Computed values

[r2SCAN+rVV10] substrate-free Hf₀.₅Zr₀.₅O₂ film 8 cation layers thick, cut parallel to the (011) plane of the monoclinic P21/c crystal, alternating planes of hafnium and zirconium, uptake of 3 HCl per 38 Å² cell on each face (remark: the same calculation in HSE06 missed its lab check; some molecules are loosely bound and turn easily; sensitive to the arrangement of H; the k-mesh can miss a band edge): ionisation energy (from the bulk band edge, face with the higher vacuum level) = 8.77 eV, ionisation energy (from the bulk band edge, face with the lower vacuum level) = 7.99 eV
[r2SCAN+rVV10] substrate-free Hf₀.₅Zr₀.₅O₂ film with a thickness of 6 cation layers, cut parallel to the (001) plane of the polar Pca21 crystal, polar axis c, Hf and Zr in alternate planes, 1×2 cell, with 2 × (OH⁻ added on the positive face and H⁺ added on the negative face), doped with 1 La for Hf and 1 F for O per 53 Å² cell, dopants in the middle layers (remark: not checked against measurements; includes a lasting rearrangement of the host; sensitive to the arrangement of H; the k-mesh can miss a band edge): ionisation energy (polarization's positive face) = 6.80 eV, ionisation energy (polarization's negative face) = 5.49 eV, electron affinity (polarization's positive face) = 3.06 eV, electron affinity (polarization's negative face) = 1.75 eV, calculated band gap (counting any surface states) = 3.73 eV
[r2SCAN+rVV10] a free-standing (112) film of 7 cation layers cut from tetragonal (P42/nmc) HfO2, indexed on a 3.6 × 3.6 × 5.2 Å cell, bare (remark: the same calculation in HSE06 missed its lab check; the k-mesh can miss a band edge): ionisation energy (from the bulk band edge, mean of both faces) = 7.21 eV